Computed values

compound & system & theory & remark & ΔΔE_ads vs. clean surface (positive = weaker binding) [eV] \\
\hline
I adatom on Ru(0001) at an hfac precoverage of 1.3×10¹⁴ cm⁻² & 1.59 nm² cell, hfac: hexafluoroacetylacetonate & optB88-vdW//rev-vdW-DF2 & the same calculation in rev-vdW-DF2 missed its lab check on clean surfaces; the clean surface's cell may differ in width & -0.05 \\